Q: What does r²SCAN+rVV10 with HSE06 band edges give for Fm-3m CaF2(111) on P-3m1 La2O3(0001)?
A: The valence offset (film less substrate) is -2.53 eV and the conduction offset (film less substrate) is 1.69 eV.